## single gas-phase pair of neutral Mg atoms, collision: head-on, energy: CM frame, electronic state: lowest found
scalar-relativistic Hartree-Fock results
remark: not checked against measurements
distance of closest approach at 1000 eV: 0.3464 Å
distance of closest approach at 3000 eV: 0.2119 Å

## bare (100)-oriented silicon surface with asymmetric dimers in a primitive (2×2) pattern, surface Si atom (bonded to 3 Si, and to Mo of the adsorbate; 0.1 Å below the adsorbate-free surface's top heavy atom) beside reacted Mo(CO)6 (split into C5MoO5 (on Si) and CO (on Si)), adsorbed at an areal density of 0.85/nm²
PBEsol ΔSCF on r2SCAN+rVV10 geometries results
remark: its lab check passed, but had no case like this; other products may be lower
Si 2p3/2 core-electron binding energy (CEBE) from the adsorbate-free substrate's vacuum level on a scale anchored to one measured line: 104.59 eV
Si 2p3/2 chemical shift referenced to the substrate's own Si 2p3/2 line: 0.25 eV

## Cl⁻ formation from gaseous Hf(GeH3)Cl3 by electron-induced ion-pair dissociation, leaving Hf(GeH3)Cl2⁺
r2SCAN-D4//ωB97X-D3(BJ) results
remark: not checked against measurements
minimum energy thermochemically required for the reaction at 0 K: 9.24 eV

## amorphous Si3N4 with 4.3×10¹⁴ cm⁻² NH2 and 4.3×10¹⁴ cm⁻² NH, reaction [C6H4N3]* + Mo(CO)6 → [C6H4N3]Mo(CO)5* + CO at a full inhibitor layer of benzotriazole (bound by benzotriazole + NH2* → C6H4N3* + NH3; 3.4 per nm²), less one molecule per cell,, lateral cell area: 1.16 nm²
rev-vdW-DF2//r2SCAN+rVV10 results
remark: not checked against measurements; an unconfirmed saddle; its edge-sharing tetrahedra may be unusually reactive; one patch of a glass that a learned potential made; the slab has a lower form
ΔETS (vs. separated reactants): 0.86 eV
surface reaction barrier starting from the adsorbed state: 1.40 eV